{"formula": "Rh5Pt2", "sg": "C2/m", "case": "(112) surface", "xc": "r²SCAN", "E_vac − E_F [eV]": 5.3}
{"formula": "Zn₂Ti₄O", "sg": "C2/m", "case": "(203̄) face", "xc": "r²SCAN", "E_vac − E_F [eV]": 3.8}
{"formula": "Be₃Ta", "sg": "R3̄m", "case": "(011̄2) face", "xc": "r²SCAN", "E_vac − E_F [eV]": 4.2}
{"formula": "BiSn₃In", "sg": "P2₁/m", "case": "(101) face", "xc": "r²SCAN+rVV10", "E_vac − E_F [eV]": 4.2}